First-principles data

* HfSnO4 (P21/c), (001) surface, 5.3 Å film: DFT (PBEsol) ionization potential 6.90 eV
* In2Ga2P3As (R3m), (11-20) surface, 10.2 Å film: DFT (PBE) ionization potential 5.09 eV
* Ca₂OsH₆ (Fm-3m, No. 225), (111) surface, t_film = 8.3 Å: DFT (PBEsol) ionization potential 3.88 eV
* Al₂O₃, (100) slab, thickness t ≈ 12 Å: DFT (PBEsol) ionization potential 6.94 eV
* KSbS₂ (C2/c, No. 15), (001) surface, t_film = 8.9 Å: DFT (PBE) ionization potential 4.67 eV
* LaYO₃ (C2/m, No. 12), (010) surface, t_film = 7.6 Å: DFT (PBE) ionization potential 4.08 eV
* TiSiO4 (Cmmm), (100) surface, 6.2 Å film: DFT (PBEsol) ionization potential 7.83 eV
* GaAl₄P₅ (I-4, No. 82), (100) surface, t_film = 8.7 Å: DFT (PBEsol) ionization potential 5.51 eV